Computed values

When the band of the Hf-O stretch of O bonded to two Ga and Hf (mixed with the Ga-O stretch of O bonded to two Ga and Hf; skeletal bend at Ga bonded to five O; one mode per cell) at the reacting site after the step HfCl4 → HfCl3* + Cl* on bare β-Ga2O3(010) (1.4 nm² cell) is calculated with GGA-PBEsol (remark: such values missed their lab check in r2SCAN+rVV10; other bonds also changed, which the equation doesn't show; the product may have lower forms), the harmonic vibrational wavenumber ν̃ is 641 cm⁻¹.
When the gas-phase dissociative ionization e⁻ + TiF3(NMe2) → TiF3 + NMe2⁺ (rearranged) + 2 e⁻ is calculated with r2SCAN-D4//ωB97X-D3(BJ) (remark: not checked against measurements), the thermochemical reaction threshold ΔE(0 K) is 9.26 eV.
We ran HSE06 ΔSCF on r2SCAN geometries on a Zn atom (neighbours O at 1.91, 1.95, 2.10, 2.11 and 2.45 Å; nearest metal Ga at 2.93 Å; 3.05 Å from the defect) at interstitial H (charge +1; as a hydroxyl; nearest metals Ga at 2.5 Å, In at 2.7 Å, In at 2.9 Å, Zn at 3.1 Å and Ga at 3.1 Å) in amorphous multicomponent oxide with In, Ga and Zn cations in a mole ratio of 2:3:1 (remark: not checked against measurements; a learned potential made the glass; without the cell's charged background, about 0.2 eV higher per unit of positive charge) and found that its ΔBE(Zn 2p) relative to the Zn mean in the defect-free film is -0.13 eV.
When an O atom (bonded to 3 Ga at 1.84 to 1.97 Å) in amorphous Ga-Zn oxide (Ga:Zn = 5:1) (defect-free, quenched sample 7) is calculated with HSE06 on r2SCAN geometries (remark: such values missed their lab check; a learned potential made the glass), the electric quadrupole coupling constant C_Q of the O-17 nucleus is 6.20 MHz.
We ran RPBE on a single Hf adatom at an A step (with a square microfacet) of Ir(111) (remark: the same calculation in r2SCAN+rVV10 missed its lab check on barriers) and found that its energy barrier for adatom hops across the upper terrace is 0.421 eV, its energy barrier for hops parallel to the step, at its lower edge is 0.647 eV, its E_hop for descent over the step (from the upper edge) is 0.870 eV, its Ehrlich–Schwöbel barrier via hopping (saddle-point energy at the step minus that on the terrace) is 0.594 eV, its step-descent barrier by exchange, from the upper step edge is 0.690 eV and its E_ES (exchange), descent saddle relative to terrace saddle is 0.414 eV.
We ran RPBE//rev-vdW-DF2 on H loss from adsorbed AlH(CH3)2 to give Al(CH3)2* and H* on the Al/Ir termination of IrAl(110) in the presence of preadsorbed Ir (15.6 atoms nm⁻²) (1.02 nm² cell) (remark: the clean surface was searched harder than the layer; the clean surface's value is doubtful) and found that its transition-state energy relative to that on the clean surface, both referenced to the gas phase is -0.16 eV.
We ran rev-vdW-DF2//r2SCAN+rVV10 on the ZrN(100) surface carrying 19.1 adsorbed oxygen atoms per nm², with no adsorbates beforehand (0.84 nm² cell) (remark: a rebuilt layer, which a real surface needn't reach; the slab may be too thin) and found that its work function is 5.05 eV and its Δφ vs. the unmodified surface is 2.33 eV.
We ran HSE on interstitial H near the interface of HfO2 on Ge(001) (0.2 Å into the amorphous HfO2 from interface 1, the upper (001) face of Ge against HfO2, bonded to 1 O at charge +1, bonded to 1 O at charge -1) (remark: one site in one model; shallow levels aren't counted; includes a wider rearrangement of the stack) and found that its stable charge state throughout the Ge band gap is 1 e.
We ran PBEsol ΔSCF on r2SCAN+rVV10 geometries on a C atom (bonded to 3 C and N; C-C 1.52 to 1.53 Å, C-N 1.55 Å) of intact adsorbed SiH2(NHtBu)2 on bare Si(100), with buckled dimers (p(2×2)) (coverage 0.42 per nm²) (remark: its lab check passed, but had no case like this; at best metastable, as a reacted form is lower) and found that its C 1s binding energy (referenced to the vacuum level of the adsorbate-free surface, calibrated to one measured line) is 291.60 eV.
When the gas-phase dissociation CoCp(vtms) → Co(vtms) + Cp (vtms: vinyltrimethylsilane) is calculated with ωB97M-V//ωB97X-D3(BJ) (remark: not checked against measurements; a ground state's spin is unsure; spin-contaminated), the bond cleavage energy at 0 K is 4.06 eV.
We ran r2SCAN ΔSCF on a Zr–C defect pair (ZrAl–CAl) in α-aluminum oxide (R-3c) (charge +2, atom: C with 3 O at 1.30 Å, part of the defect) (remark: such values missed their lab check; less sure, as charge may have moved towards the hole) and found that its C 1s core-level binding energy shift relative to substitutional C on the Al site in charge state +1 is 0.31 eV and its final-state component of the C 1s CLS (vs. C_Al with q = +1) is 0.05 eV.
When CH3Cl(ads) on Ni2Al3(10-11) with Al termination is calculated with optB88-vdW//rev-vdW-DF2 (remark: the same calculation in rev-vdW-DF2 missed its lab check on binding energies), the harmonic Gibbs free energy of adsorption at 10 Pa and 200 °C is 0.56 eV, the harmonic Gibbs free energy of adsorption at 10 Pa and 300 °C is 0.77 eV and the harmonic Gibbs free energy of adsorption at 10 Pa and 400 °C is 0.97 eV.
When the reaction RuF5* → RuF4* + F* on Ru/Si-terminated CsCl-type RuSi(110) precovered with 3.1 N(CH3)2 per nm² (0.97 nm² cell) is calculated with rev-vdW-DF2 (remark: this method missed its lab check on clean surfaces' barriers; an adsorbed state may be short-lived; the saddle has no imaginary mode on a rigid slab), the transition-state energy relative to the adsorbed reactant is 0.07 eV.
We ran r²SCAN on a free-standing (001) slab, 1.14 nm thick, of TaP (tantalum phosphide) (I41md) (8 atomic layers, unlike faces with the top one Ta-terminated, with 9 H atoms/nm² adsorbed in an ordered layer on the top face, 300 K, current along the more conductive in-plane <100> axis) (remark: not checked against measurements) and found that its ballistic conductance normalised to width is 6.72 G₀/nm, its Sharvin conductance per unit cross section G_Sh/A is 0.457 ×10¹⁵ S/m², its area-normalized ballistic conductance relative to bulk is 8.94 and its conductivity relative to bulk at the same constant relaxation time is 6.98.
We ran HSE06 on r2SCAN geometries on an O atom (bonded to 4 In; 3.13 Å from the defect) at an O vacancy holding two H (charge +2; as one H on metal and a hydroxyl; the missing O was bonded to 3 In and 1 Zn; nearest metals Zn at 1.8 Å, In at 2.2 Å, In at 2.3 Å, In at 2.8 Å and In at 3.0 Å) in amorphous ternary oxide containing indium and zinc in a mole ratio of 1 to 1 (remark: such values missed their lab check; a learned potential made the glass) and found that its electric quadrupole coupling constant C_Q of the O-17 nucleus is -3.47 MHz.
We ran r²SCAN on a Zn atom (bonded to 5 O; to 4 O without the defect; 3.10 Å from the defect) at interstitial H (charge +1; as a hydroxyl; nearest metals Ga at 2.4 Å, In at 2.7 Å, Ga at 3.0 Å, Zn at 3.1 Å and Ga at 3.4 Å) in amorphous multicomponent oxide with In, Ga and Zn cations in a mole ratio of 1:4:1 (remark: such values missed their lab check; a learned potential made the glass; the sign means little, as η is near 1) and found that its ⁶⁷Zn NMR quadrupolar coupling parameter C_Q is 29.1 MHz and its η_Q is 0.90.
When an O atom (bonded to 3 In and 1 Zn at 2.09 to 2.21 Å) in amorphous ternary oxide containing indium and zinc in a mole ratio of 1 to 3 (defect-free, quenched sample 7) is calculated with HSE06 on r2SCAN geometries (remark: such values missed their lab check; a learned potential made the glass), the electric quadrupole coupling constant C_Q of the O-17 nucleus is 2.98 MHz.
We ran HSE on Sn on Si's site next to interstitial Cu in alpha-quartz SiO2 (P3221) (in its lowest form at each charge) (remark: not checked against measurements) and found that its relaxation volume in charge state +2 with the Fermi level at the valence band maximum is 10.1 Å^3 and its charge-state +2 relaxation volume, Fermi level pinned to the conduction band edge is 43.8 Å^3.
We ran r2SCAN+rVV10 on a Ga adatom on Ta(110) and found that its adatom–Ta bond length (shortest) at the lowest-barrier diffusion transition state is 2.61 angstrom, its perpendicular height at the transition state for the most favourable hop, referenced to the clean surface's highest atom is 2.06 angstrom, its net atomic charge from Bader analysis at the saddle of the easiest hop is -0.26 e and its adatom spin moment magnitude (Hirshfeld) at the lowest-barrier hopping saddle point is 0.00 Bohr magnetons.
We ran RPBE ΔSCF on r2SCAN+rVV10 geometries on an N atom (bonded to N and O, and to Co of the surface) of intact adsorbed N2O on bare Co(0001) (coverage 1.19 per nm²) (remark: at best metastable, as a reacted form is lower) and found that its N 1s binding energy (referenced to the Fermi level, calibrated to one measured line) is 399.23 eV.
We ran r2SCAN+rVV10//rev-vdW-DF2 on the decomposition of adsorbed MoO(HCl)(NH2)Cl3 to adsorbed MoO(NH2)Cl3 and HCl over the Mo/N-terminated (001) surface of β-Mo2N (remark: the same calculation in rev-vdW-DF2 missed its lab check; only an estimate, as no saddle converged) and found that its transition-state energy relative to the adsorbed reactant is 0.33 eV.
We ran r²SCAN on Mg diffusion along the Σ5 (210)[001] symmetric tilt grain boundary in fcc Cu (remark: this method missed its lab check; may depend on the cell's width) and found that its energy barrier for Mg interstitial or interstitialcy migration along [1-20] is 1.49 eV.
We ran DD-PBE0 on HSE06 geometries on a N–Ga defect pair (NO–GaIn) in bixbyite indium(III) oxide (Ia-3) (charge +3, spin 1, on the In site with 6 O at a mean 2.19 Å, about C1 symmetry, nucleus: In with 5 O at 2.08 to 2.17 Å, 2.9 Å from the atom with the most spin) (remark: the ground state is unsure) and found that its ¹¹⁵In nuclear quadrupole coupling constant is 316 MHz and its net unpaired spin inside the atomic Voronoi polyhedron is 0.009 electrons.
We ran r2SCAN+rVV10 on the band of the bend of OH bonded to two Hf (the 4th highest in wavenumber of 6 such; 2 modes per cell) on OH-terminated amorphous HfO2 (6.7 OH nm⁻²) (1.2 nm² cell) (remark: such values missed their lab check in r2SCAN+rVV10; one small patch, and a learned potential made the glass) and found that its lowest harmonic frequency in the band is 719 cm⁻¹, its highest harmonic frequency in the band is 739 cm⁻¹, its vibrational wavenumber (harmonic, probing field normal to the surface) is 723 cm⁻¹ and its harmonic vibrational wavenumber for polarisation in the surface plane is 737 cm⁻¹.